Relaxed structures from a DFT study of N at the coincidence interface of Rh(111) with bcc Ta(110)

They can include metastable forms and reference structures, such as a clean host or a free molecule. Learned potentials proposed many of the starting structures, and made any amorphous part.

A periodic cell (NRh84Ta40), relaxed in r2SCAN with the first 22 atoms held:
125
Lattice="-4.0309 6.9817 0 -6.7181 -6.9817 0 -1.6862 0.5122 24.852" pbc="T T T"
Ta -6.962 -2.056 20.617
Ta -7.423 0.761 20.642
Ta -2.049 0.761 20.642
Ta -5.618 4.926 20.617
Ta -9.33 -3.496 20.652
Ta -9.821 -0.754 20.651
Ta -4.446 -0.754 20.651
Ta -10.343 2.073 20.652
Ta -4.969 2.073 20.652
Ta -7.986 3.486 20.652
Rh -5.959 -2.443 22.842
Rh -4.616 4.539 22.842
Rh -7.479 -4.71 22.873
Rh -8.701 -2.368 22.888
Rh -7.414 -0.171 22.936
Rh -8.74 2.199 22.877
Rh -3.366 2.199 22.877
Rh -6.136 2.272 22.873
Rh -7.358 4.614 22.888
Rh -6.07 6.811 22.936
Rh -10.134 -0.016 22.974
Rh -4.759 -0.016 22.974
Rh -7.071 -6.045 0.286
Rh -8.384 -3.716 0.285
Rh -5.708 -3.69 0.261
Rh -9.748 -1.387 0.292
Rh -7.092 -1.356 0.304
Rh -4.372 -1.387 0.292
Rh -1.717 -1.356 0.305
Rh -5.727 0.937 0.288
Rh -8.43 0.986 0.305
Rh -3.054 0.987 0.309
Rh -7.041 3.265 0.289
Rh -4.365 3.291 0.263
Rh -7.065 -4.472 2.462
Rh -8.415 -2.149 2.473
Rh -5.729 -2.147 2.47
Rh -3.039 -2.148 2.475
Rh -9.763 0.179 2.471
Rh -7.077 0.185 2.47
Rh -4.387 0.181 2.473
Rh -1.701 0.186 2.476
Rh -8.411 2.521 2.466
Rh -5.719 2.51 2.468
Rh -3.036 2.52 2.472
Rh -4.385 4.836 2.475
Rh -5.731 -5.245 4.644
Rh -7.076 1.735 4.648
Rh -7.076 -2.922 4.66
Rh -4.389 -2.924 4.662
Rh -8.419 -0.592 4.658
Rh -5.732 -0.593 4.651
Rh -3.041 -0.592 4.658
Rh -4.385 1.739 4.656
Rh -1.693 1.74 4.656
Rh -5.73 4.06 4.661
Rh -3.041 4.061 4.662
Rh -4.385 6.392 4.663
Rh -5.742 -3.704 6.84
Rh -7.073 -1.372 6.84
Rh -4.384 -1.364 6.834
Rh -8.425 0.961 6.839
Rh -5.736 0.966 6.825
Rh -3.039 0.965 6.841
Rh -7.085 3.289 6.842
Rh -4.388 3.28 6.848
Rh -5.724 5.611 6.842
Rh -7.078 -6.017 6.851
Rh -8.429 -3.691 6.858
Rh -9.759 -1.365 6.853
Rh -7.106 -4.445 9.04
Rh -5.716 -2.176 9.004
Rh -3.046 -2.136 9.01
Rh -7.077 0.183 8.984
Rh -4.408 0.218 8.991
Rh -1.679 0.176 9.018
Rh -8.45 2.504 9.04
Rh -5.764 2.523 9.016
Rh -4.366 4.813 9.017
Rh -8.407 -2.117 9.051
Rh -9.78 0.197 9.051
Rh -3.056 2.506 9.063
Rh -5.713 -0.624 11.096
Rh -3.055 -0.536 11.136
Rh -9.673 -2.943 11.289
Rh -4.323 -2.945 11.311
Rh -8.403 -0.494 11.275
Rh -7.119 1.721 11.261
Rh -1.764 1.676 11.349
Rh -9.875 1.76 11.316
Rh -5.724 4.078 11.27
Rh -4.384 6.311 11.251
Rh -7.064 -2.864 11.354
Rh -4.474 1.77 11.353
Ta -2.692 -1.51 13.443
Ta -6.233 0.163 13.432
Ta -7.807 -4.143 13.544
Ta -5.401 -2.572 13.529
Ta -4.063 4.168 13.537
Ta -8.429 -1.441 13.565
Ta -11.263 0.122 13.569
Ta -3.495 1.234 13.559
Ta -8.879 1.475 13.571
Ta -6.457 2.817 13.551
N -4.462 -0.662 13.902
Ta -6.339 -4.845 15.943
Ta -9.309 -3.486 15.92
Ta -6.927 -2.07 15.946
Ta -9.843 -0.676 15.946
Ta -4.466 -0.678 15.941
Ta -7.442 0.737 15.948
Ta -7.955 3.515 15.942
Ta -5.511 4.883 15.945
Ta -2 0.71 15.956
Ta -4.996 2.111 15.962
Ta -7.815 -4.181 18.283
Ta -5.428 -2.764 18.271
Ta -8.378 -1.37 18.287
Ta -2.983 -1.4 18.307
Ta -11.312 -0.001 18.303
Ta -5.958 0.023 18.323
Ta -8.908 1.425 18.289
Ta -3.522 1.397 18.291
Ta -6.472 2.799 18.297
Ta -4.073 4.192 18.27

A slab (NRh84Ta40), relaxed in r2SCAN with the first 22 atoms held:
125
Lattice="-4.0309 6.9817 0 -6.7181 -6.9817 0 0 0 35.43" pbc="T T F"
Ta -6.312 -4.909 13.519
Ta -3.955 -3.496 13.519
Ta -6.962 -2.056 13.484
Ta -9.821 -0.754 13.518
Ta -4.446 -0.754 13.518
Ta -7.423 0.761 13.509
Ta -2.049 0.761 13.509
Ta -4.969 2.073 13.519
Ta -2.612 3.486 13.519
Ta -5.618 4.926 13.484
Rh -4.709 -4.783 15.744
Rh -7.479 -4.71 15.74
Rh -5.959 -2.443 15.709
Rh -3.366 2.199 15.744
Rh -6.136 2.272 15.74
Rh -4.616 4.539 15.709
Rh -8.701 -2.368 15.755
Rh -3.327 -2.368 15.755
Rh -7.414 -0.171 15.803
Rh -2.039 -0.171 15.803
Rh -10.134 -0.016 15.841
Rh -4.759 -0.016 15.841
N -4.477 -0.702 6.229
Ta -7.839 -4.193 6.417
Ta -2.674 -1.543 6.448
Ta -6.281 0.137 6.445
Ta -5.396 -2.685 6.521
Ta -8.445 -1.442 6.486
Ta -0.511 0.04 6.482
Ta -3.558 1.281 6.526
Ta -8.98 1.436 6.458
Ta -6.494 2.787 6.464
Ta -4.006 4.14 6.452
Ta -4.478 -0.701 8.733
Ta -6.369 -4.857 8.768
Ta -3.935 -3.473 8.776
Ta -6.919 -2.073 8.783
Ta -9.853 -0.699 8.823
Ta -7.499 0.734 8.849
Ta -2.035 0.669 8.785
Ta -5.019 2.071 8.786
Ta -2.586 3.454 8.759
Ta -5.484 4.845 8.845
Ta -7.821 -4.194 11.136
Ta -5.427 -2.771 11.113
Ta -8.376 -1.392 11.146
Ta -3.012 -1.39 11.139
Ta -8.92 1.411 11.149
Ta -3.537 1.382 11.129
Ta -6.479 2.786 11.147
Ta -4.077 4.181 11.133
Ta -5.944 -0.007 11.154
Ta -0.578 -0.005 11.163
Rh -6.078 -5.486 18.035
Rh -7.388 -3.178 17.99
Rh -4.69 -3.205 18.015
Rh -6.054 -0.874 18.019
Rh -8.771 -0.844 18.034
Rh -3.397 -0.844 18.034
Rh -7.408 1.45 18.016
Rh -4.734 1.496 18.036
Rh -2.033 1.45 18.015
Rh -6.044 3.803 17.99
Rh -3.347 3.777 18.015
Rh -4.71 6.108 18.019
Rh -6.054 -3.952 20.203
Rh -7.404 -1.635 20.206
Rh -4.716 -1.635 20.207
Rh -2.03 -1.634 20.206
Rh -8.75 0.698 20.207
Rh -6.063 0.694 20.208
Rh -3.376 0.698 20.208
Rh -0.689 0.694 20.208
Rh -7.395 3.024 20.202
Rh -4.711 3.03 20.203
Rh -2.021 3.024 20.202
Rh -3.372 5.346 20.207
Rh -7.4 -4.732 22.393
Rh -4.711 -4.733 22.397
Rh -8.744 -2.407 22.399
Rh -6.057 -2.407 22.397
Rh -3.37 -2.407 22.4
Rh -10.087 -0.079 22.397
Rh -7.4 -0.079 22.397
Rh -4.713 -0.079 22.397
Rh -2.025 -0.079 22.397
Rh -6.057 2.25 22.393
Rh -3.367 2.248 22.397
Rh -4.713 4.574 22.397
Rh -6.057 -5.507 24.602
Rh -7.4 -3.181 24.604
Rh -4.713 -3.18 24.604
Rh -8.744 -0.853 24.603
Rh -6.057 -0.853 24.604
Rh -3.37 -0.853 24.603
Rh -7.401 1.474 24.602
Rh -4.713 1.474 24.602
Rh -2.026 1.474 24.602
Rh -6.057 3.801 24.604
Rh -3.37 3.802 24.604
Rh -4.714 6.129 24.604
Rh -6.059 -3.957 26.781
Rh -7.403 -1.63 26.782
Rh -4.716 -1.629 26.782
Rh -2.028 -1.63 26.782
Rh -8.746 0.697 26.782
Rh -6.059 0.698 26.781
Rh -3.371 0.697 26.782
Rh -0.684 0.698 26.781
Rh -7.403 3.025 26.782
Rh -4.715 3.025 26.781
Rh -2.029 3.025 26.782
Rh -3.372 5.352 26.782
Rh -7.399 -4.73 28.934
Rh -4.712 -4.729 28.934
Rh -8.742 -2.402 28.934
Rh -6.055 -2.402 28.934
Rh -3.368 -2.402 28.934
Rh -10.086 -0.075 28.934
Rh -7.399 -0.075 28.934
Rh -4.712 -0.075 28.934
Rh -2.025 -0.075 28.934
Rh -6.056 2.252 28.934
Rh -3.368 2.252 28.934
Rh -4.712 4.58 28.934
